Computed values

Crystal  Space group  Functional  Volume [Å³ per atom]
Gd3RbNa2S6  C2/m  HSE06  25.4
Al₄Nb₂La  I4/mmm  HSE06  19.4